Calculated properties

Calculations on BiInSb₂Te₆ [#5] (C2-type order, 54% pairs of dissimilar atoms) with PET-OMAD-S (machine-learned potential) yield a formation energy of -0.11 eV/atom.